First-principles data

When CuF4Ga (space group Cmmm) is calculated with SevenNet-l3i5 (machine-learned potential), the lowest optical phonon at the zone centre (negative if imaginary) is 38.31 cm⁻¹.